ScMgZn4 in F-43m by DFT (r2SCAN) -> intensity reflection coefficient at 450 nm 57 %, intensity reflection coefficient at 550 nm 66 %, intensity reflection coefficient at 633 nm 75 %, intensity reflection coefficient at 650 nm 75 %
La2Ni3ZnSn4 in P-4m2 by DFT (r2SCAN) -> intensity reflection coefficient at 450 nm 44 %, intensity reflection coefficient at 550 nm 46 %, intensity reflection coefficient at 633 nm 46 %, intensity reflection coefficient at 650 nm 46 %
ZnNiLa in P-62m, #189 by DFT (r2SCAN) -> intensity reflection coefficient at 450 nm 57 %, intensity reflection coefficient at 550 nm 58 %, intensity reflection coefficient at 633 nm 60 %, intensity reflection coefficient at 650 nm 59 %
PdRuHf2 in Fm-3m, #225 by DFT (r2SCAN) -> intensity reflection coefficient at 450 nm 38 %, intensity reflection coefficient at 550 nm 36 %, intensity reflection coefficient at 633 nm 51 %, intensity reflection coefficient at 650 nm 55 %
In2TiTa2S6 in C2/m by DFT (r2SCAN) -> intensity reflection coefficient at 450 nm 32 %, intensity reflection coefficient at 550 nm 36 %, intensity reflection coefficient at 633 nm 37 %, intensity reflection coefficient at 650 nm 38 %
Zn4AgLa2Ge3 in P-4m2, #115 by DFT (r2SCAN) -> intensity reflection coefficient at 450 nm 54 %, intensity reflection coefficient at 550 nm 55 %, intensity reflection coefficient at 633 nm 55 %, intensity reflection coefficient at 650 nm 55 %
AlMg14Sb in P-6m2, #187 by DFT (r2SCAN) -> intensity reflection coefficient at 450 nm 85 %, intensity reflection coefficient at 550 nm 85 %, intensity reflection coefficient at 633 nm 85 %, intensity reflection coefficient at 650 nm 84 %
PtCaGe3 in I4mm, #107 by DFT (r2SCAN) -> intensity reflection coefficient at 450 nm 52 %, intensity reflection coefficient at 550 nm 47 %, intensity reflection coefficient at 633 nm 53 %, intensity reflection coefficient at 650 nm 55 %
Bi2PtLa in P4/nmm, #129 by r2SCAN+rVV10 -> intensity reflection coefficient at 450 nm 45 %, intensity reflection coefficient at 550 nm 53 %, intensity reflection coefficient at 633 nm 56 %, intensity reflection coefficient at 650 nm 56 %
Pt5Pd5Nb2 in C2/m, #12 by DFT (r2SCAN) -> intensity reflection coefficient at 450 nm 65 %, intensity reflection coefficient at 550 nm 63 %, intensity reflection coefficient at 633 nm 63 %, intensity reflection coefficient at 650 nm 63 %
Ga5ZnSc6 in Cmmm, #65 by DFT (r2SCAN) -> intensity reflection coefficient at 450 nm 54 %, intensity reflection coefficient at 550 nm 58 %, intensity reflection coefficient at 633 nm 59 %, intensity reflection coefficient at 650 nm 59 %
V3Cr3Si2 in R32 by DFT (r2SCAN) -> intensity reflection coefficient at 450 nm 62 %, intensity reflection coefficient at 550 nm 61 %, intensity reflection coefficient at 633 nm 64 %, intensity reflection coefficient at 650 nm 64 %
NdCoAsO in P4/nmm by DFT (r2SCAN) -> intensity reflection coefficient at 450 nm 32 %, intensity reflection coefficient at 550 nm 35 %, intensity reflection coefficient at 633 nm 39 %, intensity reflection coefficient at 650 nm 40 %
ThGeTe in I4/mmm, #139 by r2SCAN+rVV10 -> intensity reflection coefficient at 450 nm 48 %, intensity reflection coefficient at 550 nm 40 %, intensity reflection coefficient at 633 nm 33 %, intensity reflection coefficient at 650 nm 33 %
Ir6TaSc in P4/mmm, #123 by DFT (r2SCAN) -> intensity reflection coefficient at 450 nm 58 %, intensity reflection coefficient at 550 nm 51 %, intensity reflection coefficient at 633 nm 51 %, intensity reflection coefficient at 650 nm 50 %
SnSbF6 in Fm-3m, #225 by DFT (r2SCAN) -> intensity reflection coefficient at 450 nm 5 %, intensity reflection coefficient at 550 nm 6 %, intensity reflection coefficient at 633 nm 1 %, intensity reflection coefficient at 650 nm 0.0 %
AuCo2Ti in P4/mmm, #123 by DFT (r2SCAN) -> intensity reflection coefficient at 450 nm 66 %, intensity reflection coefficient at 550 nm 66 %, intensity reflection coefficient at 633 nm 66 %, intensity reflection coefficient at 650 nm 66 %
Pt9PdTi2 in P4/mmm, #123 by DFT (r2SCAN) -> intensity reflection coefficient at 450 nm 66 %, intensity reflection coefficient at 550 nm 65 %, intensity reflection coefficient at 633 nm 65 %, intensity reflection coefficient at 650 nm 65 %
trinickel tetraselenide in R-3m, #166 by r2SCAN+rVV10 -> intensity reflection coefficient at 450 nm 57 %, intensity reflection coefficient at 550 nm 64 %, intensity reflection coefficient at 633 nm 70 %, intensity reflection coefficient at 650 nm 69 %
Zn7Mg4 in C2/m, #12 by DFT (r2SCAN) -> intensity reflection coefficient at 450 nm 80 %, intensity reflection coefficient at 550 nm 79 %, intensity reflection coefficient at 633 nm 78 %, intensity reflection coefficient at 650 nm 78 %
Zn7Ag3Cu2 in P2/m, #10 by DFT (r2SCAN) -> intensity reflection coefficient at 450 nm 71 %, intensity reflection coefficient at 550 nm 72 %, intensity reflection coefficient at 633 nm 75 %, intensity reflection coefficient at 650 nm 76 %
NiTeSe3 in C2/m, #12 by DFT (r2SCAN) -> intensity reflection coefficient at 450 nm 52 %, intensity reflection coefficient at 550 nm 54 %, intensity reflection coefficient at 633 nm 56 %, intensity reflection coefficient at 650 nm 57 %
Hf3C2 in R-3m by DFT (r2SCAN) -> intensity reflection coefficient at 450 nm 43 %, intensity reflection coefficient at 550 nm 42 %, intensity reflection coefficient at 633 nm 42 %, intensity reflection coefficient at 650 nm 42 %
LiEu4B3N6 in Im-3m by DFT (r2SCAN) -> intensity reflection coefficient at 450 nm 10 %, intensity reflection coefficient at 550 nm 10 %, intensity reflection coefficient at 633 nm 15 %, intensity reflection coefficient at 650 nm 16 %
Cu5Si2 in Cmcm by DFT (r2SCAN) -> intensity reflection coefficient at 450 nm 48 %, intensity reflection coefficient at 550 nm 67 %, intensity reflection coefficient at 633 nm 85 %, intensity reflection coefficient at 650 nm 86 %
SnCa in Cmcm, #63 by DFT (r2SCAN) -> intensity reflection coefficient at 450 nm 47 %, intensity reflection coefficient at 550 nm 47 %, intensity reflection coefficient at 633 nm 45 %, intensity reflection coefficient at 650 nm 44 %
AgSrSb in P-62m, #189 by r2SCAN+rVV10 -> intensity reflection coefficient at 450 nm 49 %, intensity reflection coefficient at 550 nm 48 %, intensity reflection coefficient at 633 nm 41 %, intensity reflection coefficient at 650 nm 41 %
Zr2MoB2 in P4/mbm by DFT (r2SCAN) -> intensity reflection coefficient at 450 nm 49 %, intensity reflection coefficient at 550 nm 45 %, intensity reflection coefficient at 633 nm 46 %, intensity reflection coefficient at 650 nm 48 %
RhNiSc6 in I4/mmm, #139 by DFT (r2SCAN) -> intensity reflection coefficient at 450 nm 41 %, intensity reflection coefficient at 550 nm 42 %, intensity reflection coefficient at 633 nm 47 %, intensity reflection coefficient at 650 nm 49 %
ZnNi4Ca2Sb3 in P-4m2, #115 by DFT (r2SCAN) -> intensity reflection coefficient at 450 nm 38 %, intensity reflection coefficient at 550 nm 50 %, intensity reflection coefficient at 633 nm 54 %, intensity reflection coefficient at 650 nm 54 %
AlTaTiC in P-3m1, #164 by DFT (r2SCAN) -> intensity reflection coefficient at 450 nm 44 %, intensity reflection coefficient at 550 nm 43 %, intensity reflection coefficient at 633 nm 49 %, intensity reflection coefficient at 650 nm 51 %
Ir4SrP3 in P4/mmm, #123 by DFT (r2SCAN) -> intensity reflection coefficient at 450 nm 47 %, intensity reflection coefficient at 550 nm 48 %, intensity reflection coefficient at 633 nm 49 %, intensity reflection coefficient at 650 nm 49 %